Simulation summary

compound; case; functional; remark; principal component of A(¹⁷O) with the smallest absolute value [MHz]; intermediate-magnitude principal value of the ¹⁷O hyperfine tensor [MHz]; largest-magnitude principal value of the ¹⁷O hyperfine tensor [MHz]; core correction A1c to the ¹⁷O Fermi-contact hyperfine coupling [MHz]
monoclinic zirconia; N–Ge defect pair (NO–GeZr), charge 0, spin 1/2, on the O site with 3 Zr at a mean 2.09 Å, about C1 symmetry, nucleus: O with 3 Zr at 2.05 to 2.17 Å, 2.81 Å from the atom with the most spin; HSE06; this charge is never the stable one; -5.29; -5.55; -20.9; 4.15
monoclinic hafnium oxide; Ti–S defect pair (TiHf–SO), charge -2, spin 1, on the O site with 3 Hf at a mean 2.08 Å, about C1 symmetry, nucleus: O with 3 Hf at 2.09 to 2.21 Å and 1 Ti at 2.16 Å, 2.16 Å from the atom with the most spin; HSE06; -; 1.57; -1.69; 3.73; 0.71